First-principles data

## CaH4CdO4, neutral H vacancy (site 1 of 2) in a sheet, 20-atom cell, from the pure elements
RPBE results
energy of formation: 2.71 eV

## W3Mo2 in Fmmm, #69
RPBE results
calculated electronic band gap: 0.00 eV

## Li4Mg2AuGa(11-20) slab in R3m, #160, 11.5 Å thick layer
RPBE+D3 results
remark: doubtful: it includes the strain energy of another functional's geometry
surface energy: 1.12 J m-2

## In2Ga3AlSbAs5 in Cm, #8
GGA-PBEsol results
average distance between As and its 4 nearest neighbours: 2.524 Å
average distance between Sb and its 4 nearest neighbours: 2.685 Å

## SnGe2O6 in C2
r2SCAN+D3(BJ)-ATM results
calculated maximum bandgap in the neighbourhood of the Fermi energy: 3.338 eV
calculated gap between the highest occupied and lowest unoccupied levels: 3.338 eV

## ZrTiO4 in I41/a, #88
GGA-PBEsol results
average volume per atom: 10.6 A^3/atom

## Zn2Ga3AlO8 in R-3m, #166
BLYP results
remark: doubtful: it includes the strain energy of another functional's geometry
E_form: -2.11 eV per atom

## TiTa6 in R-3, #148
vdW-DF-cx results
average volume per atom: 17.6 A^3/atom